DFT results

| Formula | Symmetry | Method | m_e* (lightest direction) [m₀] | Electron effective mass along the heaviest direction [m₀] | Density of states effective mass for electrons [m₀] | Conduction band effective density of states N_c at room temperature [cm^-3] | Effective mass (holes) [m₀] | Effective mass of holes m_h along the lowest-mass direction [m₀] |
|---|---|---|---|---|---|---|---|---|
| BiSb3Te6 | R-3m | HSE06 + SOC | 0.095 | 0.97 | 0.25 | 3.1e+18 | 0.16 | 0.12 |
| stannite Cu2HgSnSe4 | I-42m | HSE06 + SOC | 0.050 | 0.055 | 0.044 | 2.3e+17 | 0.68 | 0.66 |
| Bi2Mg2Sr | P-3m1 | HSE06 + SOC | 0.050 | 0.054 | 0.045 | 2.4e+17 | 0.32 | 0.31 |
| SnTiS4 | C2/m | HSE06 + SOC | 0.26 | 3.9 | 1.2 | 3.1e+19 | 0.74 | 0.30 |